Calculated properties

a mean-field microkinetic model on RPBE//rev-vdW-DF2 (worse than guessing on published processes) predicts that thermal ALD of W on W(110) using WOF4 and N2H4 (doses: 10 Pa for 2 s then 100 Pa for 10 s, with 5 s purges) (remark: this model missed its lab check; saturation is unsure, as dense layers rebuild the surface; no growth of W; that may be false, as this functional puts deposition too far uphill) has a net W GPC at 100 °C of 0.00 atoms/nm², a net W GPC at 200 °C of 0.00 atoms/nm² and a net W GPC at 300 °C of 0.00 atoms/nm².